Simulation summary

PBEsol run on ZnSiO3 [Pnma] finished: shear modulus (Hill average) = 146.7 GPa, Young's modulus (Hill average) = 371.2 GPa, Poisson's ratio (Hill average) = 0.265
PET-OMAD-S (machine-learned potential) run on AgAl8 [I4/mmm] finished: shear modulus (Hill average) = 35.93 GPa, Young's modulus (Hill average) = 94.17 GPa, elastic constant C11 = 129.0 GPa, elastic constant C12 = 56.74 GPa, elastic constant C13 = 63.14 GPa, elastic constant C33 = 122.1 GPa
MACE-MPA-0 (machine-learned potential) run on Pb6S2TeSe3 [No. 8] finished: shear modulus (Hill average) = 21.06 GPa, Young's modulus (Hill average) = 54.01 GPa, highest zone-centre vibration of the computed cell = 219.9 cm⁻¹, energy of mixing from Pb3STe2 and Pb3SSe2 in the P-3m1 structure = 6.230 meV/atom, Poisson's ratio (Hill average) = 0.282, longitudinal speed of sound in a polycrystal = 3.006 km/s
PET-OMat-S (machine-learned potential) run on SrPdCuAsSb [P4/nmm] finished: shear modulus (Hill average) = 22.31 GPa, Young's modulus (Hill average) = 60.82 GPa, elastic constant C11 = 103.1 GPa, elastic constant C12 = 59.06 GPa, elastic constant C13 = 57.11 GPa, elastic constant C33 = 113.2 GPa
EAM (force field) run on Ta-Mo-Co-Pt compound TaMoCo5Pt [No. 38] (remark: doubtful: it relaxed to a cell whose proportions differ from the given one's by over 8%) finished: shear modulus (Hill average) = 45.94 GPa, Young's modulus (Hill average) = 126.4 GPa, Poisson's ratio (Hill average) = 0.376
MACE-MPA-0+D3(BJ) (machine-learned potential) run on BiSb3Ge2O10 [P1] finished: shear modulus (Hill average) = 27.75 GPa, Young's modulus (Hill average) = 70.70 GPa, highest zone-centre vibration of the computed cell = 790.7 cm⁻¹, energy of mixing from Bi2GeO5 and Sb2GeO5 in the Cmc21 structure = -0.806 meV/atom, Poisson's ratio (Hill average) = 0.274, longitudinal speed of sound in a polycrystal = 3.806 km/s
PBEsol run on cadmium mercury zinc sulfide (Cd2HgZnS4) [No. 6] finished: shear modulus (Hill average) = 19.76 GPa, Young's modulus (Hill average) = 53.73 GPa, Poisson's ratio (Hill average) = 0.360
SevenNet-l3i5+D3(BJ) (machine-learned potential) run on Be2SnGeP4 [No. 82] finished: shear modulus (Hill average) = 37.45 GPa, Young's modulus (Hill average) = 97.21 GPa, elastic constant C11 = 111.2 GPa, elastic constant C12 = 59.63 GPa, elastic constant C13 = 65.01 GPa, elastic constant C33 = 121.0 GPa